DFT results

With r2SCAN, we obtain for orthorhombic Mn5V3 (Cmmm, No. 65) (remark: doubtful) a density ρ of 6.330 g cm⁻³, a mean nearest-neighbor separation of 2.604 Å, a cell length a of 6.167 Å, a unit-cell parameter b of 8.530 Å, a unit cell dimension c of 4.264 Å and an average first-shell bond length around the Mn site of 2.730 Å.

With r2SCAN, we obtain for In4BAs3Sb2 (Cm) a density ρ of 5.690 g cm⁻³, a mean nearest-neighbor separation of 2.472 Å, a cell length a of 14.13 Å, a unit-cell parameter b of 4.230 Å, a unit cell dimension c of 10.43 Å and an interaxial angle β in the conventional cell of 118.5 °.

Calculations on rhombohedral Al7N5P2 (R3m, No. 160) with r2SCAN yield a density ρ of 2.991 g cm⁻³, a mean nearest-neighbor separation of 1.950 Å, a cell length a of 3.262 Å, a unit cell dimension c of 57.99 Å and an average first-shell bond length around the Al site of 1.950 Å.

Calculations on tetragonal TiPdHg2 (P4/mmm, No. 123) with r2SCAN (remark: not the ground state) yield a density ρ of 12.41 g cm⁻³, a mean nearest-neighbor separation of 2.965 Å, a cell length a of 4.193 Å, a unit cell dimension c of 4.229 Å and an average nearest-neighbor distance at the 12-coordinate Ti site of 2.973 Å.

Calculations on monoclinic Nb2NiBi (P21/m, No. 11) with r2SCAN yield a density ρ of 10.29 g cm⁻³, a mean nearest-neighbor separation of 2.603 Å, a cell length a of 6.043 Å, a unit-cell parameter b of 3.696 Å, a unit cell dimension c of 6.842 Å and an interaxial angle β in the conventional cell of 106.7 °.

Calculations on rhombohedral PbZn5S4Te2 (R3, No. 146) with HSE06 yield a density ρ of 5.087 g cm⁻³, a mean nearest-neighbor separation of 2.441 Å, a cell length a of 7.203 Å, a unit cell dimension c of 20.00 Å and an average nearest-neighbor distance at the 4-coordinate Pb site of 2.870 Å.

Calculations on cubic CdIrNiGa (F-43m, No. 216) with PBEsol yield a density ρ of 12.62 g cm⁻³, a mean nearest-neighbor separation of 2.645 Å, a cell length a of 6.108 Å and an average nearest-neighbor distance at the 8-coordinate Cd site of 2.645 Å.

Calculations on monoclinic Ta3NiO8 (Cm, No. 8) with r2SCAN yield a density ρ of 7.771 g cm⁻³, a mean nearest-neighbor separation of 1.921 Å, a cell length a of 12.27 Å, a unit-cell parameter b of 3.973 Å, a unit cell dimension c of 6.670 Å and an interaxial angle β in the conventional cell of 106.5 °.

Calculations on SnZn3Se3Te (R3m) with r2SCAN yield a density ρ of 5.143 g cm⁻³, a mean nearest-neighbor separation of 2.537 Å, a cell length a of 4.099 Å, a unit cell dimension c of 45.23 Å and an average nearest-neighbor distance at the 4-coordinate Sn site of 3.002 Å.

With PBEsol, we obtain for tetragonal ZnSnSeTe (I-4m2, No. 119) a density ρ of 6.546 g cm⁻³, a mean nearest-neighbor separation of 2.820 Å, a cell length a of 5.846 Å, a unit cell dimension c of 11.60 Å and an average nearest-neighbor distance at the 6-coordinate Zn site of 2.917 Å.

Calculations on trigonal BiSbSe2Te (P3m1, No. 156) with r²SCAN+D3(BJ) yield a density ρ of 6.743 g cm⁻³, a mean nearest-neighbor separation of 2.934 Å, a cell length a of 4.160 Å, a unit cell dimension c of 10.12 Å and an average nearest-neighbor distance at the 6-coordinate Bi site of 2.961 Å.

Calculations on rhombohedral TaSSe (R3m, No. 160) with rev-vdW-DF2 yield a density ρ of 7.816 g cm⁻³, a mean nearest-neighbor separation of 2.519 Å, a cell length a of 3.382 Å, a unit cell dimension c of 18.79 Å and an average nearest-neighbor distance at the 6-coordinate Ta site of 2.542 Å.

Calculations on rhombohedral BaMgC2N4 (R-3m, No. 166) with PBEsol yield a density ρ of 3.337 g cm⁻³, a mean nearest-neighbor separation of 1.555 Å, a cell length a of 3.689 Å, a unit cell dimension c of 30.62 Å and an average nearest-neighbor distance at the 6-coordinate Ba site of 2.666 Å.

With PBEsol, we obtain for cubic UGe3 (Pm-3m, No. 221) a density ρ of 10.64 g cm⁻³, a mean nearest-neighbor separation of 2.930 Å, a cell length a of 4.143 Å and an average nearest-neighbor distance at the 12-coordinate Ge site of 2.930 Å. As measured, UGe3 (Pm-3m) has a density of 10.245 g/cm³ (Cu3Au type, X-ray) and a = 4.2 Å (AuCu3 type, given as U-U distance).

With PBEsol, we obtain for tetragonal RuPd3Ge2Si2 (P4mm, No. 99) a density ρ of 8.967 g cm⁻³, a mean nearest-neighbor separation of 2.481 Å, a cell length a of 3.343 Å, a unit cell dimension c of 10.30 Å and an average nearest-neighbor distance at the 10-coordinate Ru site of 2.689 Å.

With r2SCAN, we obtain for monoclinic Sn2PbTe3 (C2/c, No. 15) a density ρ of 6.903 g cm⁻³, a mean nearest-neighbor separation of 3.188 Å, a cell length a of 7.876 Å, a unit-cell parameter b of 13.63 Å, a unit cell dimension c of 7.866 Å and an interaxial angle β in the conventional cell of 109.4 °.

With r²SCAN+rVV10, we obtain for AuSnBi (R-3m) a density ρ of 10.32 g cm⁻³, a mean nearest-neighbor separation of 2.815 Å, a cell length a of 4.476 Å, a unit cell dimension c of 29.20 Å and a minimum Au–neighbor distance d_min of 2.748 Å.

With r2SCAN, we obtain for In3BN2As2 (Pmm2) a density ρ of 6.162 g cm⁻³, a mean nearest-neighbor separation of 2.035 Å, a cell length a of 2.892 Å, a unit-cell parameter b of 7.905 Å, a unit cell dimension c of 6.285 Å and an average nearest-neighbor distance at the 2-coordinate B site of 1.595 Å.

With r2SCAN, we obtain for monoclinic Pd4Cd5 (C2/m, No. 12) a density ρ of 10.43 g cm⁻³, a mean nearest-neighbor separation of 2.843 Å, a cell length a of 9.202 Å, a unit-cell parameter b of 4.083 Å, a unit cell dimension c of 8.803 Å and an interaxial angle β in the conventional cell of 107.9 °.

With r2SCAN, we obtain for SrNiPdSi (R3m) a density ρ of 5.873 g cm⁻³, a mean nearest-neighbor separation of 2.591 Å, a cell length a of 4.142 Å, a unit cell dimension c of 16.03 Å and an average nearest-neighbor distance at the 6-coordinate Pd site of 2.499 Å.

With r2SCAN, we obtain for rhombohedral CdGaAsSe (R3m, No. 160) a density ρ of 5.465 g cm⁻³, a mean nearest-neighbor separation of 2.503 Å, a cell length a of 4.117 Å, a unit cell dimension c of 20.87 Å and an average nearest-neighbor distance at the 4-coordinate As site of 2.519 Å.

Calculations on monoclinic In3B2Sb3P2 (C2/m, No. 12) with PBEsol yield a density ρ of 6.361 g cm⁻³, a mean nearest-neighbor separation of 2.405 Å, a cell length a of 17.41 Å, a unit-cell parameter b of 3.170 Å, a unit cell dimension c of 8.336 Å and an interaxial angle β in the conventional cell of 115.8 °.

Calculations on SrCu (I4/mmm) with r2SCAN yield a density ρ of 3.840 g cm⁻³, a mean nearest-neighbor separation of 2.738 Å, a cell length a of 11.03 Å, a unit cell dimension c of 4.301 Å and a minimum Cu–neighbor distance d_min of 2.364 Å.

With r2SCAN, we obtain for HfGeSi2O8 (Pm) a density ρ of 6.483 g cm⁻³, a mean nearest-neighbor separation of 1.832 Å, a cell length a of 4.375 Å, a unit-cell parameter b of 2.864 Å, a unit cell dimension c of 8.896 Å and an interaxial angle β in the conventional cell of 90.05 °.

Calculations on Li2CrBr4 (C2/m) with HSE06 yield a density ρ of 3.791 g cm⁻³, a mean nearest-neighbor separation of 2.593 Å, a cell length a of 7.950 Å, a unit-cell parameter b of 10.72 Å, a unit cell dimension c of 3.970 Å and an interaxial angle β in the conventional cell of 93.76 °.

Calculations on tetragonal LaRuMnSi2 (I-4m2, No. 119) with PBEsol yield a density ρ of 6.843 g cm⁻³, a mean nearest-neighbor separation of 2.546 Å, a cell length a of 4.059 Å, a unit cell dimension c of 10.35 Å and an average nearest-neighbor distance at the 4-coordinate Mn site of 2.393 Å.

Calculations on trigonal Sn6Pb5Si5 (P3m1, No. 156) with r2SCAN yield a density ρ of 6.165 g cm⁻³, a mean nearest-neighbor separation of 2.675 Å, a cell length a of 4.444 Å, a unit cell dimension c of 29.74 Å and an average nearest-neighbor distance at the 4-coordinate Pb site of 2.823 Å.

Calculations on tetragonal Pd8Ag (I4/mmm, No. 139) with PBEsol yield a density ρ of 11.89 g cm⁻³, a mean nearest-neighbor separation of 2.684 Å, a cell length a of 9.725 Å, a unit cell dimension c of 2.833 Å and an average nearest-neighbor distance at the 10-coordinate Pd site of 2.721 Å.

With PBEsol, we obtain for MnAu5 (Cmmm) a density ρ of 17.37 g cm⁻³, a mean nearest-neighbor separation of 2.822 Å, a cell length a of 4.062 Å, a unit-cell parameter b of 12.20 Å, a unit cell dimension c of 4.012 Å and an average nearest-neighbor distance at the 12-coordinate Au site of 2.866 Å.

Calculations on rhombohedral Re3HfS4Te4 (R3m, No. 160) with r2SCAN yield a density ρ of 8.224 g cm⁻³, a mean nearest-neighbor separation of 2.502 Å, a cell length a of 7.045 Å and an average nearest-neighbor distance at the 3-coordinate Hf site of 2.408 Å.

Calculations on tetragonal NbRu5Ge4 (P4/mmm, No. 123) with r2SCAN yield a density ρ of 10.54 g cm⁻³, a mean nearest-neighbor separation of 2.597 Å, a cell length a of 3.004 Å, a unit cell dimension c of 15.52 Å and an average nearest-neighbor distance at the 8-coordinate Ge site of 2.596 Å.

With r2SCAN, we obtain for orthorhombic CaLaCuS3 (Cmcm, No. 63) a density ρ of 4.158 g cm⁻³, a mean nearest-neighbor separation of 2.518 Å, a cell length a of 3.954 Å, a unit-cell parameter b of 12.51 Å, a unit cell dimension c of 10.93 Å and an average nearest-neighbor distance at the 6-coordinate La site of 2.877 Å.